Calculated properties

Calculations on an In atom (bonded to 5 O; 3.23 Å from the defect) at an O vacancy (charge 0; the missing O was bonded to 3 In; nearest metals In at 1.7 Å, In at 1.8 Å, In at 2.1 Å, Zn at 3.1 Å and In at 3.2 Å) in InGaZnO₄ in the amorphous phase with LAK on r²SCAN geometries (remark: such values missed their lab check, which had only other elements; a learned potential made the glass) yield a C_Q (e²qQ/h) of ¹¹⁵In of 195 MHz.
Calculations on Co2(CO)8 adsorbed on α-cristobalite SiO2(101) with 4.9 single silanols per nm² (coverage 0.61 per nm², intact) with r²SCAN+rVV10 yield a deformation energy of the surface of 0.05 eV, an adsorbate preparation energy of 0.03 eV, an adsorbate-surface interaction energy E_int at the adsorbed geometry of -0.77 eV and an adsorption energy contribution from nonlocal vdW correlation of -0.46 eV.
With RPBE ΔSCF on r²SCAN+rVV10 geometries, we obtain for a C atom (in C8H20N2Si; bonded to 2 H, N and C; one of 4 alike) of reacted SiH2(NEt2)2 (split into C8H20N2Si (on Ru) and 2 × H (on Ru)) on clean (0001) surface of ruthenium (adsorbate coverage of 0.63 per nm²) (remark: not checked against measurements; other products may be lower) a core-level C 1s binding-energy shift (relative to C bonded to 2 H, N and C in gaseous SiH2(NEt2)2, after adding the adsorbate-free surface's work function) of -1.01 eV.
Calculations on the reactant complex of the gas-phase ligand exchange ScCl3 + SiH2Cl2 → ScHCl2 + SiHCl3 (singlet) with ωB97X-D3(BJ) yield a S_rel (298 K, 1 bar, separated reactants as zero) of -147.3 J/(mol K), a r(Sc–Cl) for the extra bond linking the two reactants of 2.57 Å, a bond order (Mayer) of the additional Sc···Cl bonding interaction between the reactants of 0.40 and a sum of Hirshfeld charges on the atoms of the first reactant of -0.26 e.
Calculations on the metal atom (of those within 4 Å) whose 1s level changes most at an O vacancy (charge +2) in amorphous gallium zinc oxide with an atomic Ga:Zn ratio of 1:1 with HSE06 ΔSCF on r²SCAN geometries (remark: not checked against measurements; a learned potential made the glass; without the cell's charged background, about 0.2 eV higher per unit of positive charge; some sites include a lasting rearrangement of the glass) yield a Zn 2p core-level shift (CLS) averaged over 6 Zn sites and referenced to the mean Zn binding energy in the defect-free film of 0.51 eV, a Zn 2p binding energy minus its mean value in the defect-free film (minimum over 6 Zn sites) of 0.09 eV, a XPS binding-energy shift of Zn 2p from the zinc average in the defect-free film (highest value among 6 sites where the probed atom is Zn) of 1.28 eV, a ΔEB(Zn 2p) relative to the Zn average in the defect-free film (mean of the 3 sites coordinated to 3 O) of 0.87 eV and a ΔEB(Zn 2p) relative to the Zn average in the defect-free film (mean of the 3 sites coordinated to 4 O) of 0.14 eV.
Calculations on trichloro(cyclopentadienyl)hafnium adsorbed on a full inhibitor layer of acetylacetone (enol) (bound by Hacac + NH2* → C5H7O2* + NH3; 3.4 per nm²), less one molecule per cell, on a-Si₃N₄ with an areal density of 4.3 per nm² for NH₂ and 4.3 per nm² for NH (1.16 nm² surface unit cell) with r²SCAN+rVV10 (remark: one patch of a glass that a learned potential made; the slab has a lower form) yield a shortest distance from the molecule's Hf to an inhibitor's O of 2.17 Å, a precursor Hf height above the top non-hydrogen atom of the undisturbed layer of 1.9 Å and a net molecular charge in the adsorbed state (Bader partitioning) of -0.07 e.
Calculations on a surface Zr atom (bonded to 6 O, and to Cl of the adsorbate; 1.5 Å below the adsorbate-free surface's top heavy atom) beside reacted SiMe3Cl (split into C3H9Si (on O) and Cl (on Zr)) on OH-terminated m-ZrO₂(1̄11) (4.5 bridging OH nm⁻²) (adsorbate coverage of 0.75 per nm²) with HSE06 ΔSCF on r²SCAN+rVV10 geometries (remark: its lab check passed, but had no case like this; its calibration, in a metal, may not carry over; other products may be lower; less sure for a transition metal in a compound) yield a Zr 3d5/2 binding energy (referenced to the vacuum level of the adsorbate-free surface, calibrated to one measured line) of 185.84 eV.
With r²SCAN+rVV10, we obtain for the etch step (*Si)SiF3 → *SiF + SiF2(g) (SiF2 leaving; once the site has reacted with 2 F2) on F-terminated Si₀.₅Ge₀.₅(100)-(2×1) with one F per dimer atom (at the Si that starts bonded to F at 1.56, F at 1.58, F at 1.59 and Si at 2.34 Å, whose 1.59 Å bond breaks, whose 2.34 Å bond breaks, 1.22 nm² cell) (remark: this method missed its lab check on desorption; may include the relief of strain in an etched pit; one random arrangement of the alloy) a reaction energy to separated products of 2.49 eV.
Calculations on the etch step H2O2(g) → H2O (near the surface, with no covalent bond to it) + O (on a further Si and a further Si), with the surface's Si-Si parted (the first reaction of H2O2 near the Si-Ge back bond of (*Ge)2(*SiH)SiH; Ge in place of two of the site's Si neighbours) on Si(100)-(2×1), with one H on each dimer atom (1.18 nm² cell) with HSE06-D3(BJ)//r²SCAN+rVV10 (remark: not checked against measurements) yield a binding energy of the reactant on the surface before reaction (negative if bound) of -0.26 eV and a ΔE_rxn (separated reactants → product) of -4.79 eV.
With r²SCAN+rVV10, we obtain for an F atom (bonded to Al of the surface) of reacted MoF6 (split into F5MoO (with O from the slab, with no bond to the surface) and F (on Al)) on amorphous Al₂O₃ with 7.2 OH groups/nm² (adsorbate coverage of 0.90 per nm²) (remark: one small patch, and a learned potential made the glass; the surface is metastable, as it has a lower form; includes a rearrangement of the slab; other products may be lower) a bond length between adsorbate F and surface Al of 1.67 Å and a vertical distance above the highest heavy atom of the adsorbate-free surface of -0.2 Å.
With one-shot HSE06 on r²SCAN+rVV10 orbitals and geometries, we obtain for a free-standing (001) film of 6 cation layers cut from anatase (I41/amd) TiO2 (bare) (remark: not checked against measurements; these methods wrongly put other TiO2 phases below rutile) an energy above the bulk P42/mnm rutile phase of 231.0 meV per cation and an energy of the bulk counterpart above bulk rutile (P42/mnm) of -90.5 meV per cation.
Calculations on the initial uptake of RuO4 after the inhibitor acetic acid (100 Pa; a full layer wherever it stays) on adsorbate-free Ru(0001) against model SiOCH (methylated a-SiO₂, 2.8 Si-bound CH₃ and 1.4 OH per square nanometre) (precursor pressure of 10 Pa) with transition-state theory on optB88-vdW//r²SCAN+rVV10 (no better than guessing on published processes) (remark: r2SCAN+rVV10 missed its lab check on sticking probabilities; first steps on ideal surfaces, not a film's selectivity; one patch of a glass that a learned potential made; the limits are for a further step that takes 1 s or no time; the slab may have a lower form; this approach missed its lab check on selectivity; uptake on Ru(0001) is rough; uptake on SiOCH may be too low) yield a lower limit of the common logarithm of the Ru(0001)-to-SiOCH uptake-rate ratio at 150 °C of 3.6, a lower limit of the common logarithm of the Ru(0001)-to-SiOCH uptake-rate ratio at 250 °C of 2.1, a lower limit of the common logarithm of the Ru(0001)-to-SiOCH uptake-rate ratio at 350 °C of -1.0, an upper estimate of log10 of the uptake rate on Ru(0001) relative to SiOCH at 150 °C of 11.1, an upper estimate of log10 of the uptake rate on Ru(0001) relative to SiOCH at 250 °C of 3.6 and an upper estimate of log10 of the uptake rate on Ru(0001) relative to SiOCH at 350 °C of 5.0.
With TASK, we obtain for V_N near the Si₃N₄/Si(001) interface (Δz = 0.5 Å into Si from interface 2, site with coordination 3 (all Si)) (remark: one site in one model; shallow levels aren't counted) a thermodynamically stable charge state with the Fermi level at the Si valence band maximum of 1 e and a q(EF = EC), Si of -1 e.
Calculations on the reaction BHOC(CH3)(CHC(CH3)(O))* → acac* + BH* on Cu(111) (acac: acetylacetonate) with harmonic transition-state theory on r²SCAN+rVV10//rev-vdW-DF2 (remark: the same calculation in rev-vdW-DF2 missed its lab check on barriers) yield a log10(kf/s⁻¹) at 200 °C of 1.9, a log10(kf/s⁻¹) at 300 °C of 3.8, a log10(kf/s⁻¹) at 400 °C of 5.2 and a 300 °C reverse rate constant per site at unit coverages, log10(k/s⁻¹) of 9.1.
With RPBE//r²SCAN+rVV10, we obtain for amorphous HfO2 with 6.7 OH per nm², after adsorbing 3.3 HCl per nm² (1.20 nm² cell) (remark: a rebuilt layer, which a real surface needn't reach; one patch of a glass that a learned potential made) a vacuum level shift relative to the unmodified surface, referenced to the electrostatic potential deep in the slab of 0.87 eV.
With transition-state theory on r²SCAN+rVV10, we obtain for the reaction [C5H7O2]* + Ru(EtCp)2 → EtCp* + [C5H7O2]Ru(EtCp)* (Ru(EtCp)2 = bis(ethylcyclopentadienyl)ruthenium) at a full inhibitor layer of acetylacetone (enol) (bound by Hacac → C5H7O2* + ½ H2; 2.7 per nm²) on bare tungsten(110) (supercell area 1.48 nm², p_gas = 10 Pa) (remark: not checked against measurements; from a constrained structure, not a true saddle; the final products' energy is unknown; with estimated vibrations) a log10 of the site-normalised net rate (s⁻¹) at 150 °C, parallel reactions not considered of -55.7, a log10 of the site-normalised net rate (s⁻¹) at 250 °C, parallel reactions not considered of -45.4 and a log10 of the site-normalised net rate (s⁻¹) at 350 °C, parallel reactions not considered of -38.4.
With PBEsol on HSE06 geometries, we obtain for the model's 40 Ga atoms bonded to four As in the GaAs in a stack of Al2O3 on Ga-terminated GaAs(001) (remark: atoms' shifts narrowly missed their lab check; one small model of the interface) a mean initial-state ΔBE(Ga 2p) relative to the GaAs interior average of 0.00 eV, a lower end of the range of initial-state Ga 2p binding energy shifts from the average line inside the GaAs of -0.12 eV and a maximum initial-state Ga 2p binding energy shift relative to the average line inside the GaAs of 0.11 eV.
Calculations on the (0001) I2 intrinsic stacking fault in InAs in P6₃mc (repeat distance 50 Å) with HSE06 on r²SCAN geometries yield a calculated energy gap Eg of the pristine crystal (no fault) of 0.395 eV.
Calculations on the reaction [Ge(HO₂)(OH)₄]⁻ + H₂O ⇌ [Ge(HO₂)(OH)₅]²⁻ + H⁺ in aqueous solution (ligand, in any protonation state: peroxide) with r²SCAN-D4/SMD//B3LYP-D4 with 12 explicit outer waters (remark: the same calculation in ωB97M-V/SMD missed its lab check; the method's mean absolute error on like measurements is 2.6 log units) yield a pK_a at 25 °C of 8.1.
Calculations on the surface reaction cyclo[C(CHC)CCCHCHCH](ads) → cyclo[C(CC)CCCHCHCH](ads) + H(ads) on Mo(321) with RPBE//rev-vdW-DF2 yield a reaction barrier measured from the adsorbed reactant of 1.07 eV.
Calculations on CH3CH2CH2 adsorbed on Si-terminated PtSi(011) (axes b < a < c) with RPBE//rev-vdW-DF2 (remark: the same calculation in rev-vdW-DF2 missed its lab check) yield an E_f (vs. CH₄(g), H₂(g)) of 1.42 eV.
Calculations on polar Pca2₁ ZrO₂ containing Y on 6.25% of cation sites together with compensating O-site vacancies on 1.56% of O sites ((111) film under -2% biaxial strain, one quasirandom Zr₃₀Y₂O₆₃ supercell, lowest of the unconstrained polarization-reversal paths found, 32 f.u. reversed) with GGA-PBEsol (remark: not checked against measurements) yield an energy barrier for polarization reversal of 22.3 meV per formula unit.
With r²SCAN, we obtain for polar orthorhombic (Pca21) ZrO2 with Sr on 3.12% of the cation sites and Ta on 6.25% of the cation sites (stress-free, one quasi-random Zr29Ta2SrO64 cell) an average clamped static dielectric constant of 26.7, an εaa(0) at fixed strain, a being the long axis of 22.6, a low-frequency dielectric constant along [010], clamped cell of 29.4 and a polar-axis (c) static dielectric constant, strain-clamped of 28.1.
With harmonic transition-state theory on optB88-vdW//rev-vdW-DF2, we obtain for the reaction Nb(CH3)3Cl2* + SiI3* → Nb(CH3)3Cl* + SiClI3* on Si-terminated NbSi2(10-12) (remark: the same calculation in rev-vdW-DF2 missed its lab check on barriers; only an estimate, as no saddle converged) a log10 of the site-normalized forward rate constant in s⁻¹ at unit coverages, 200 °C of 3.1, a log10 of the site-normalized forward rate constant in s⁻¹ at unit coverages, 300 °C of 5.3, a log10 of the site-normalized forward rate constant in s⁻¹ at unit coverages, 400 °C of 6.9 and a 300 °C reverse rate constant per site at unit coverages, log10(k/s⁻¹) of 11.7.